trigonal Ga<sub>3</sub>BN<sub>2</sub>P<sub>2</sub> (P3m1) | AM05 | atomic volume 13 Å³ per atom
tetragonal LiCsI<sub>2</sub> (P4/nmm) | PET-MAD-S 1.6 (machine-learned potential) (remark: without LO-TO splitting) | ω<sub>max</sub>(Γ) 314 1/cm
orthorhombic AlZr<sub>2</sub>HfC<sub>4</sub> (Pmmm) | PET-OMAD-S (machine-learned potential) | lowest q = 0 optical phonon frequency ν<sub>opt</sub> (minus sign if imaginary) 131.9 1/cm
hexagonal TiWC<sub>2</sub> (P-6) | r²SCAN | electronic density of states near the Fermi level (within about 0.4 eV) 0.552 states/eV per atom
rhombohedral RhNaS<sub>2</sub> (R-3m) | PBEsol | atomic volume 17 Å³ per atom
trigonal Sn<sub>2</sub>CdSe<sub>2</sub>Te (P3m1), -1.5% biaxial strain in the (0001) plane | HSE06 | atomic volume 27 Å³ per atom
rhombohedral AlInS<sub>3</sub> (R3m), +1.5% biaxial strain in the (0001) plane | PET-OMat-S+D3(BJ) (machine-learned potential) | atomic volume 22 Å³ per atom
hexagonal CaRbAt<sub>3</sub> (P6<sub>3</sub>/mmc) | PET-MAD-S 1.6 (machine-learned potential) | heat of formation -1.7 eV atom⁻¹
tetragonal Tl<sub>3</sub>AgAs<sub>2</sub>Se<sub>2</sub> (P-4m2) | PBEsol | atomic volume 29 Å³ per atom
monoclinic HfLi<sub>2</sub>Ca<sub>2</sub>Se<sub>5</sub> (C2/m) | HSE06 | calculated E<sub>gap</sub> 1.4 eV
monoclinic Na<sub>2</sub>KN<sub>9</sub> (C2/m) | PBEsol | atomic volume 16 Å³ per atom
L21 InPd<sub>2</sub>Gd, +2% biaxial strain in the (001) plane, other dimensions held | HSE06 | lowest q = 0 optical phonon frequency ν<sub>opt</sub> (minus sign if imaginary) 47.19 1/cm